DFT results

| Formula | Symmetry | Case | Functional | Remark | Result |
|---|---|---|---|---|---|
| LaYO3 | P3m1 | +1% biaxial strain in the (0001) plane | PBE | - | E$_{strained}$ − E$_{unstrained}$ 2.269 meV/atom; mean in-plane stress (negative in compression) 2.374 GPa |
| sinoite (Si$_{2}$N$_{2}$O) | - | -1% (100) biaxial strain | PBEsol | - | E$_{strained}$ − E$_{unstrained}$ 2.221 meV/atom; mean in-plane stress (negative in compression) -2.714 GPa |
| MoWN$_{2}$ | P$\bar{3}$m1 | +2% (11$\bar{2}$0) biaxial strain | SevenNet-0 (machine-learned potential) | - | E$_{strained}$ − E$_{unstrained}$ 15.96 meV/atom; mean in-plane stress (negative in compression) 12.40 GPa |
| SnGeTe$_{2}$ | R$\bar{3}$m | under +4.5% shear between [1$\bar{1}$00] and [0001] | PET-OMAD-S (machine-learned potential) | - | E$_{strained}$ − E$_{unstrained}$ 8.985 meV/atom; shear stress τ 2.287 GPa |
| 2H-WSSe | P63mc | +1.8% shear strain between [0001] and [11-20] | LDA | - | E$_{strained}$ − E$_{unstrained}$ 0.397 meV/atom; shear stress τ 0.386 GPa |
| ReVNb$_{2}$ | P2/m | uniaxial [010] strain of +2% | PET-OMat-S (machine-learned potential) | - | E$_{strained}$ − E$_{unstrained}$ 3.227 meV/atom; applied uniaxial stress (σ > 0 for tension) 3.200 GPa |
| TiTa$_{3}$C$_{4}$ | Pmmm | uniaxial [010] strain of +3% | LDA | - | E$_{strained}$ − E$_{unstrained}$ 20.52 meV/atom; applied uniaxial stress (σ > 0 for tension) 19.84 GPa |
| AlBN$_{2}$ | P3m1 | +3% (0001) biaxial strain | PBE | - | E$_{strained}$ − E$_{unstrained}$ 22.04 meV/atom; mean in-plane stress (negative in compression) 13.96 GPa |
| CrN | I4/mmm | +1.2% biaxial strain in the (100) plane | MACE-MPA-0 (machine-learned potential) | - | E$_{strained}$ − E$_{unstrained}$ 1.209 meV/atom; mean in-plane stress (negative in compression) 1.854 GPa |
| Zn$_{2}$SSe | P3m1 | +1.6% biaxial strain in (0001), no Poisson relaxation | Stillinger-Weber (force field) | - | E$_{strained}$ − E$_{unstrained}$ 6.118 meV/atom; mean in-plane stress (negative in compression) 2.774 GPa |
| Zn$_{2}$CdMg$_{3}$O$_{6}$ | Cm | uniaxial [010] strain of +1.5% | MACE-MPA-0 (machine-learned potential) | - | E$_{strained}$ − E$_{unstrained}$ 0.937 meV/atom; applied uniaxial stress (σ > 0 for tension) 1.529 GPa |
| AlCuCo | F$\bar{4}$3m | +0.5% (111) biaxial strain | MACE-MPA-0 (machine-learned potential) | - | E$_{strained}$ − E$_{unstrained}$ 0.126 meV/atom; mean in-plane stress (negative in compression) 0.295 GPa |
| ZrSrTe$_{6}$ | - | sheet, ε$_{biax}$ = +2.4% in plane | PBEsol | doubtful | E$_{strained}$ − E$_{unstrained}$ 14.63 meV/atom |
| Nb$_{2}$AsP | Imm2 | -1% (100) biaxial strain | MACE-MPA-0 (machine-learned potential) | - | E$_{strained}$ − E$_{unstrained}$ 3.631 meV/atom; mean in-plane stress (negative in compression) -3.593 GPa |
| Ir$_{2}$RuTiO$_{8}$ | Pmmm | +1% (001) biaxial strain | MACE-MPA-0 (machine-learned potential) | - | E$_{strained}$ − E$_{unstrained}$ 3.381 meV/atom; mean in-plane stress (negative in compression) 4.821 GPa |
| Co2Ni | Cm | +3% uniaxial strain along [001], other dimensions held | EAM (force field) | - | E$_{strained}$ − E$_{unstrained}$ 8.098 meV/atom; applied uniaxial stress (σ > 0 for tension) 6.972 GPa |